Computed values

## bare TiN(100) slab, reaction [C6H13S]* + MoCl5 → Cl* + [C6H13S]MoCl4 at a full inhibitor layer of hexanethiol (bound by HexSH → C6H13S* + ½ H2; 5.6 per nm²), 1.78 nm² surface unit cell, gas-phase pressure of 10 Pa
transition-state theory on rev-vdW-DF2//r²SCAN+rVV10 results
remark: not checked against measurements; a higher saddle may lie on the way; from a constrained structure, not a true saddle; with estimated vibrations
log10 of the reaction probability per collision (400 °C): -22.7

## clean molybdenum (110) surface, reaction Mo(C6H6)2 → C12H11Mo* + H* (by C-H scission) at a full inhibitor layer of (dimethylamino)trimethylsilane (bound by SiMe3(NMe2) → SiC5H14N* + ½ H2; 2.0 per nm²), 1.54 nm² surface unit cell, gas-phase pressure of 10 Pa
transition-state theory on r²SCAN+rVV10 results
remark: not checked against measurements; a structure isn't fully relaxed; an unconfirmed saddle; the inhibitors move aside, over an unknown barrier; with estimated vibrations
log10 of the reaction probability per collision (250 °C): -6.2